Compound & Symmetry & System & Theory & Remark & Result \\
\hline
amorphous In-Ga-Zn oxide (In:Ga:Zn = 2:1:1) & - & O atom (bonded to 2 In and 1 Ga at 1.87 to 2.14 Å), defect-free, quenched sample 7 & HSE06 on r2SCAN geometries & such values missed their lab check; a learned potential made the glass & ¹⁷O NMR quadrupolar coupling parameter C_Q 6.21 MHz \\
a-InGaZnO4 at a low density of 5.24 g/cm³ & - & O atom (neighbours Zn at 1.95 Å (which has 4 O), Ga at 1.96 Å (4 O), In at 2.11 Å (5 O), In at 2.26 Å (6 O); 2.46 Å from the defect) at interstitial H (charge -1; as H on metal; nearest metals Ga at 1.6 Å, Ga at 1.8 Å, Ga at 2.6 Å, Zn at 2.7 Å and Zn at 3.4 Å) & r2SCAN ΔSCF & not checked against measurements; a learned potential made the glass; usually not the lowest form at this charge; without the cell's charged background, about 0.2 eV higher per unit of positive charge & EB(O 1s) − ⟨EB(O 1s, defect-free film)⟩ -0.37 eV \\
Si27C18O45H54 model of porous organosilicate glass (SiCOH) with two methyls for every three silicon atoms & - & reaction Si-O + H2 → Si-H + H-O of one molecule with one Si-O bond, single site chosen for a low-energy transition state: bond length 1.62 Å, Si under attack with 3 O and 1 C neighbors, departing O with 2 Si neighbors and a bond angle of 136° & PBE0-D3(BJ) on r2SCAN+rVV10 geometries & barely checked against measurements; the glass is a bond-switching model; probably about 0.2 eV too low, to judge by coupled cluster on molecules & ETS (vs. free gas + empty glass) 2.45 eV; transition-state energy above the molecule's lowest state beside the bond 2.57 eV \\
methylated a-SiO2 (SiOCH model) with 2.8 Si-CH3 and 1.4 OH per nm² & - & reaction OH* + ethanedithiol → C2H5S2* + H2O (ethanedithiol = 1,2-ethanedithiol), 1.45 nm² surface unit cell, gas-phase pressure of 10 Pa & transition-state theory on rev-vdW-DF2//r2SCAN+rVV10 & this method missed its lab check on sticking probabilities; a lower path may exist; one patch of a glass that a learned potential made; the slab may have a lower form; with estimated vibrations & log₁₀ of the net reaction rate per surface site (s⁻¹) at 150 °C, side reactions ignored -11.8; log₁₀ of the net reaction rate per surface site (s⁻¹) at 250 °C, side reactions ignored -9.6; log₁₀ of the net reaction rate per surface site (s⁻¹) at 350 °C, side reactions ignored -8.1; log₁₀ of the net reaction rate per surface site (s⁻¹) at 450 °C, side reactions ignored -7.0 \\
I4/mmm Pt2Si(112) with one adsorbed O atom per cell & - & 137 Å² surface cell & r2SCAN & not checked against measurements & share of surface-reflected electrons that conserve k∥ 0.74; fraction of electrons undergoing interband reflection 0.38 \\
reaction Mo(CH2CHCH2)Cp(CO)2* → Mo(CH2CHCH)Cp(CO)2* + H* on Mo(110) precovered with 2.9 CH2CHCH2 per nm² & - & slab cell with a surface area of 1.75 nm² & r2SCAN+rVV10//rev-vdW-DF2 & the same calculation in rev-vdW-DF2 missed its lab check on clean surfaces' barriers; the layer rearranges into a higher form than its reference, and a lower one may exist; the search may have missed a lower arrangement of the layer; only an estimate, as no saddle converged & transition-state level on the energy profile, with the gas-phase reactant as zero -2.56 eV; transition-state energy relative to that on the clean surface, both referenced to the gas phase 2.28 eV \\
Si dangling bond (backed by three O) near the interface of SiO2 on Si(001) under 1.5% biaxial tension & - & distance from interface 2 into the amorphous SiO2: 3.6 Å & HSE06 & one site in one model & integrated spin density in charge state -1 0.00 μ_B; nearest-neighbor distance of the Si atom, to O, charge state -1 1.733 Å; atomic charge of Si in the intrinsic atomic orbital basis, charge state -1 0.84 e \\
amorphous oxide with a metal composition of In:Ga:Zn = 1:3:2 & - & O atom (bonded to 1 Ga and 2 Zn; 3.64 Å from the defect) at an O vacancy holding one H (charge -1; as H on metal; the missing O was bonded to 3 Ga and 1 Zn; nearest metals Ga at 2.0 Å, Ga at 2.2 Å, Ga at 2.4 Å, Zn at 2.4 Å and Ga at 3.0 Å) & r2SCAN & not checked against measurements; a learned potential made the glass; it may ionize in a larger cell; metals trap two of the electrons, and in HSE06 such forms are almost never as stable as charge +1; includes a lasting rearrangement of the glass; without the cell's charged background, about 0.2 eV higher per unit of positive charge; with the core hole its sign may differ & initial-state contribution to the O 1s binding energy shift from the average over O atoms in the defect-free film -0.14 eV; O 1s BE shift (initial state only, same atom, defective minus pristine) 0.09 eV \\
solid Hf(C5H4tBu)2Cl2 & - & molecular crystal, space group P21, 2 formula units per primitive cell, hypothetical packing copied from the Ti analogue & rev-vdW-DF2 & - & Hf-Cl bond length (avg.) 2.431 Å; Hf-C bond length (avg.) 2.508 Å; closest intermolecular Cl···H contact 2.56 Å; closest intermolecular C···H contact 2.64 Å; minimum intermolecular H–H distance 2.16 Å \\
clean (100)-oriented TiN surface & - & inhibitor layer of methoxytrimethylsilane (bound by SiMe3(OMe) → SiC4H11O* + ½ H2), 1.78 nm² periodic slab, molecular surface concentration 0.6 nm⁻² & r2SCAN+rVV10 & its electronic state is in doubt; this layer may not form & mean d_C-Ti at the adsorbate-surface interface 2.20 Å; mean d_O-Ti at the adsorbate-surface interface 2.23 Å; mean net Bader charge of the largest adsorbed fragment per molecule -0.62 e; dipole moment change per cell with respect to the uninhibited surface (positive end outward = positive) 0.00 e Å \\
reaction WH2Cp2* → WH2(Cp)* + (Cp)* on W(110) & - & - & r2SCAN+rVV10//rev-vdW-DF2 & the same calculation in rev-vdW-DF2 missed its lab check; the barrier may be too low, as DFT didn't follow the whole path; the barrier may be far too high, as the path may not begin at the reactant's lowest pose; it probably has a faster way to split & ETS − EIS, with the adsorbed reactant as initial state 0.41 eV; transition-state level on the energy profile, with the gas-phase reactant as zero -5.12 eV \\
amorphous oxide with a metal composition of In:Ga:Zn = 3:1:2 & - & O atom (bonded to 3 In and 1 Zn; 3.04 Å from the defect) at interstitial H (charge -1; as a hydroxyl; nearest metals Ga at 2.3 Å, In at 2.7 Å, In at 2.7 Å, Zn at 3.1 Å and In at 3.2 Å) & r2SCAN & such values missed their lab check; a learned potential made the glass; metals trap two of the electrons, and in HSE06 such forms are almost never as stable as charge +1; includes a lasting rearrangement of the glass & ¹⁷O NMR quadrupolar coupling parameter C_Q 2.03 MHz; EFG asymmetry parameter η 0.87 \\
amorphous Ga-Zn-O with Ga:Zn = 1:2 & - & O atom (bonded to 1 Ga and 2 Zn; 2.68 Å from the defect) at interstitial H (charge -1; as H on metal; nearest metals Zn at 1.6 Å, Zn at 1.8 Å, Ga at 2.8 Å, Ga at 2.9 Å and Ga at 3.1 Å) & LAK on r2SCAN geometries & such values missed their lab check; a learned potential made the glass; usually not the lowest form at this charge & ¹⁷O NMR quadrupolar coupling parameter C_Q 5.06 MHz \\
Rh–acac bond cleavage on Rh(111) (Rh(acac)(CO)2* → Rh(CO)2* + acac*) & - & acac: acetylacetonate & harmonic transition-state theory on r2SCAN+rVV10//rev-vdW-DF2 & the same calculation in rev-vdW-DF2 missed its lab check on barriers; the barrier may be too low, as DFT didn't follow the whole path; DFT didn't follow the whole path; the slab's lower magnetic state isn't used & log10 of the forward rate constant in s⁻¹ at 200 °C 3.4; log10 of the forward rate constant in s⁻¹ at 300 °C 5.2; log10 of the forward rate constant in s⁻¹ at 400 °C 6.4; 300 °C reverse rate constant per site at unit coverages, log10(k/s⁻¹) 6.7; log10 of the reaction probability per gas-surface collision at 300 °C 0.0 \\
an isolated pair of neutral Li and Hg atoms & - & lowest electronic state found, head-on collision, by centre-of-mass energy & scalar-relativistic Hartree-Fock & not checked against measurements & distance of closest approach at 1000 eV 0.3617 Å; distance of closest approach at 3000 eV 0.2254 Å \\
monoclinic hafnium dioxide & - & missing oxygen atom, q = +1, S = 1/2, 3-fold coordinated O site with a mean Hf–O distance of 2.08 Å, approximate C1 symmetry & HSE06 & - & total hafnium spin population 0.65 electrons; total oxygen spin population 0.35 electrons \\
CHCHCHC on O-precovered Ru(0001) (9.8 O/nm²) & - & slab cell with a surface area of 1.02 nm² & rev-vdW-DF2 & this method missed its lab check on clean surfaces & formation energy ΔEf with respect to gaseous CH4 and H2 4.57 eV; change in adsorbate binding energy from the clean surface (positive = weakened, negative = strengthened) 1.56 eV \\
hexagonal La2O3 & P-3m1 & Ta on La's site & G0W0@r2SCAN + r2SCAN relaxation energies & spin-orbit coupling matters here, and is left out; less sure for a partly filled d or f shell; r2SCAN misplaces the host's 4f levels; a charge may not be stable; the host's gap may be too narrow; not converged with the cell's size; not checked against measurements & (+/2+) level relative to the valence band maximum 4.56 eV; (0/+) level relative to the valence band maximum 4.38 eV; (4−/3−) level relative to the valence band maximum 5.06 eV \\
amorphous Si3N4 with 4.3 NH2 and 4.3 NH per 100 Å² of surface & - & reaction Mo(CO)6 → Mo(CO)5* + CO at a full inhibitor layer of pivalic acid (bound by tBuCOOH + NH2* → C5H9O2* + NH3; 3.4 per nm²), less one molecule per cell,, 1.16 nm² surface unit cell, gas-phase pressure of 10 Pa & transition-state theory on r2SCAN+rVV10 & not checked against measurements; its edge-sharing tetrahedra may be unusually reactive; one patch of a glass that a learned potential made; the slab has a lower form; with estimated vibrations & log10 of the forward prefactor in s⁻¹ at 250 °C, with the adsorbed state as the initial state 12.2; log10 of the forward rate constant from the adsorbed state (s⁻¹) at 250 °C -4.4 \\
OH-terminated amorphous Al2O3 (7.2 OH nm⁻²) & - & reaction O-H* + Ru(EtCp)2 → O-Ru(EtCp)* + EtCpH (Ru(EtCp)2 = bis(ethylcyclopentadienyl)ruthenium) at a full inhibitor layer of ethanol (bound by EtOH + OH* → C2H5O* + H2O; 5.4 per nm²), in-plane cell area 1.11 nm² & rev-vdW-DF2//r2SCAN+rVV10 & not checked against measurements; a higher saddle may lie on the way; from a constrained structure, not a true saddle; one patch of a glass that a learned potential made; the slab has a lower form & energy of the transition state with respect to the separated reactants 3.87 eV; energy barrier with respect to the adsorbed state 4.53 eV; TS energy on the inhibited surface relative to that on the uninhibited surface, each at its best site 2.93 eV \\
gaseous AsEt3 & - & name: triethylarsine & ωB97X-D3(BJ) & - & vibrational zero-point energy 5.409 eV \\
first intermediate in the aqueous cleavage of the Si-Si bond of SiH2(OH)-Si(SiH3)(GeH3)2 (a cluster model of SiGe) by F⁻ & - & 3 further explicit waters, etchant at 1 mol/L, associative path; at this point: adduct & ωB97M-V/SMD//B3LYP-D4 & - & Wiberg bond index of the Si–Si bond to the leaving group 0.89; IAO atomic charge at the Si centre 0.96 e; IAO charge on the leaving Si -0.15 e; new-bond Si–F Wiberg index 0.37 \\
interstitial F in amorphous In-Ga-Zn oxide (In:Ga:Zn = 4:2:3) & - & Fermi level at the conduction band minimum, against ½F2 & HSE06 & a learned potential made the glass; not checked against measurements & formation energy standard deviation among defect sites, charge -1 0.49 eV \\
an isolated pair of neutral Br and Tl atoms & - & lowest electronic state found, positive if the Tl end is positive & scalar-relativistic r2SCAN & - & dipole moment with the atoms 1.4 Å apart -2.15 D; dipole moment with the atoms 1.5 Å apart -2.06 D; dipole moment with the atoms 1.6 Å apart -1.85 D; dipole moment with the atoms 1.8 Å apart -1.09 D; dipole moment with the atoms 2 Å apart 0.03 D; dipole moment with the atoms 2.2 Å apart 1.37 D \\
substitutional N at the O site in a-InGaZnO with In:Ga:Zn = 5:1:3 & - & charge +1, as N bonded to an O, with O bonded to In at 2.04 Å, Ga at 2.16 Å, Zn at 2.43 Å, and N bonded to Zn at 1.91 Å, Zn at 1.99 Å, In at 2.18 Å & r2SCAN & a learned potential made the glass & r(O–N) 1.534 Å; highest harmonic frequency from a partial Hessian of the defect atoms only 744 cm⁻¹; Bader partial charge on that oxygen -0.89 e; Bader partial charge on that nitrogen -0.88 e \\
layered hexagonal (held flat) ZnO with Sr on 16.7% of the cation sites & - & stress-free, one quasi-random Zn40Sr8O48 cell & HSE06 on r2SCAN+rVV10 geometries & not checked against measurements & valence-band maximum relative to that of the wurtzite phase, aligned at the anions 0.05 eV; conduction band minimum relative to that of the wurtzite phase, anion-aligned 0.02 eV \\
an isolated pair of neutral He and Ne atoms & - & lowest electronic state found, relative to the separate atoms & scalar-relativistic LDA & the same calculation in r2SCAN missed its lab check on noble gases' repulsion below 80 eV & two-body interaction energy at 0.6 Å separation 42.35 eV; two-body interaction energy at 0.7 Å separation 30.11 eV; two-body interaction energy at 0.8 Å separation 21.16 eV; two-body interaction energy at 0.9 Å separation 14.44 eV; two-body interaction energy at 1 Å separation 9.617 eV; two-body interaction energy at 1.1 Å separation 6.292 eV \\
the product complex of the gas-phase ligand exchange Ni(CH2CHCH2)2 + Si2H6 → NiH(CH2CHCH2) + CH2CHCH2SiH2SiH3 & - & singlet & ωB97X-D3(BJ) & - & Mayer bond order of the additional C–Si bond between the two reactants 0.25; Hirshfeld partial charge summed over the first reactant's atoms 0.00 e \\
reaction SiI3N(C(CH3)(NCH3))(CH3)* → Me-amd* + SiI3* on Sc/Si-terminated ScSi(010) (axes c < a < b) & - & Me-amd: N,N'-dimethylacetamidinate & harmonic transition-state theory on rev-vdW-DF2 & this method missed its lab check on barriers; the program warned about an electronic state; it probably has a faster way to split; only an estimate, as no saddle converged; a reactant or product has no intact minimum & 300 °C reverse rate constant per site at unit coverages, log10(k/s⁻¹) -15.7 \\
the aqueous oxidation of the Si-Ge bond of Si(GeH3)3-GeH3 (a cluster model of SiGe) by H2O2 & - & 3 further explicit waters, etchant at 1 mol/L, multistep oxidation & ωB97M-V/SMD//B3LYP-D4 & this method missed its lab check & electronic energy change on forming the reactant complex from the isolated reactants -23.0 kJ/mol; ΔE_elec of TS1 (Si–O formation, 2 H transfers) vs. separated reactants 61.8 kJ/mol; electronic energy change on forming the intermediate adduct from the isolated reactants 59.8 kJ/mol; electronic energy of the second transition state relative to the separated reactants (Ge-O forms, Si-Ge breaks and O-O breaks) 84.4 kJ/mol; electronic energy of the product complex relative to the isolated reactants -439.9 kJ/mol \\
reaction Co(CH3NC(CH3)NCH2)(Me-amd)* → Co(Me-amd)* + CH3NC(CH3)NCH2* on Co(0001) & - & Me-amd: N,N'-dimethylacetamidinate & rev-vdW-DF2 & - & breaking Co-N bond distance at the TS 3.36 Å; magnitude of the TS imaginary frequency with the slab atoms held fixed 69 cm⁻¹; q_ads(TS), net Bader charge -1.21 e; ZPE correction to Ea,fwd -0.04 eV \\
an O vacancy with added NH near the interface of amorphous Al2O3 on amorphous InGa3Zn2O8 & - & 0.3 Å into the amorphous InGa3Zn2O8 from interface 1 & HSE06 & one site in one model; includes a wider rearrangement of the stack; a lower structure may be missing; not checked against measurements & binding energy relative to an isolated NH radical (positive if bound) with the Fermi level at midgap of amorphous InGa3Zn2O8 1.42 eV; Eb(NH) (free-radical reference, EF = E_CBM of a-InGa3Zn2O8, positive if bound) 4.28 eV \\